Task: estimate the r2SCAN+D3(BJ) result for Al₂Te₅ (#9) (on the lattice of In2Te5).
Answer: softest optical mode frequency at q = 0 (negative if unstable) 15.28 cm⁻¹

Task: estimate the DFT-PBEsol result for Be2ZnHgS4 (P-42m) (+0.5% biaxial strain in the (001) plane).
Answer: softest optical mode frequency at q = 0 (negative if unstable) 64.91 cm⁻¹, direction-averaged optical dielectric constant 6.597, direction-averaged n(0) 2.568 and extraordinary minus ordinary refractive index 0.053

Task: estimate the MACE-MPA-0 (machine-learned potential) result for NbSi₄C₅ (#156).
Answer: softest optical mode frequency at q = 0 (negative if unstable) 87.53 cm⁻¹

Task: estimate the PET-OMAD-S (machine-learned potential) result for Cd₄S₃Te (#8) (-1.5% uniaxial strain along [100], other dimensions held).
Answer: softest optical mode frequency at q = 0 (negative if unstable) 25.18 cm⁻¹

Q: What does DFT-PBEsol give for WMoO₅ (#107)?
A: The softest optical mode frequency at q = 0 (negative if unstable) is 53.74 cm⁻¹.

Task: estimate the DFT (r2SCAN) result for cotunnite-type ZrO2 (Pnma).
Answer: softest optical mode frequency at q = 0 (negative if unstable) 112.3 cm⁻¹, direction-averaged optical dielectric constant 5.763 and direction-averaged n(0) 2.401
As measured, ZrO2 (cubic, Fm-3m) has a refractive index of 2.1503 (at 643.847 nm, 298 K, yttria-stabilised cubic zirconia). As measured, ZrO2 (phase not stated) has an electronic permittivity of 4.8 (refractive index squared).

Task: estimate the PET-OMat-S+D3(BJ) (machine-learned potential) result for In3GaSe2S2 (R3m) (+1% biaxial strain in the (0001) plane).
Answer: softest optical mode frequency at q = 0 (negative if unstable) 23.20 cm⁻¹

Task: estimate the WC result for Tl₂Mg₆N (#225).
Answer: softest optical mode frequency at q = 0 (negative if unstable) 63.30 cm⁻¹